Simulation summary

| Compound | Space group | Theory | Remark | Energy of formation [eV/atom] |
|---|---|---|---|---|
| Sn<sub>4</sub>SSe<sub>2</sub>Te | R3m | r²SCAN | - | -0.37 |
| La<sub>2</sub>Ni<sub>3</sub>Sn | P-6m2 | PBEsol | - | -0.38 |
| Ge<sub>6</sub>S<sub>5</sub>Se | P-3m1 | WC | doubtful: it includes the strain energy of another functional's geometry | -0.29 |
| B<sub>5</sub>N<sub>3</sub>As<sub>2</sub> | Amm2 | HSE06 | - | -0.29 |
| YMg<sub>5</sub> | P6/mmm | PBEsol | - | 0.02 |
| TiNbNi | Ima2 | SCAN | doubtful: it includes the strain energy of another functional's geometry | -0.28 |
| CCl<sub>4</sub> | I-42m | LDA | - | -0.36 |
| Sc<sub>2</sub>B<sub>2</sub>AlN<sub>5</sub> | R3m | r²SCAN | - | -0.56 |
| BeZnS<sub>2</sub> | P-4m2 | LDA | - | -1.03 |
| In2GaN2As | P3m1 | r²SCAN | - | -0.08 |
| Sn<sub>3</sub>NO<sub>4</sub>F<sub>3</sub> | R3 | r2SCAN+rVV10 | - | -1.42 |
| ZnBi<sub>2</sub>TiO<sub>6</sub> | R3 | r²SCAN | - | -1.96 |
| Cs<sub>4</sub>Na<sub>2</sub>AsP | P-6m2 | PET-OMat-S+D3(BJ) (machine-learned potential) | - | -0.31 |
| In<sub>3</sub>AlNSb<sub>3</sub> | Amm2 | PBEsol | - | 0.11 |
| Ti4Zn3 | P6/mmm | HSE06 | - | -0.11 |
| MgCd<sub>3</sub>Ge<sub>8</sub> | R-3m | LDA | - | 0.18 |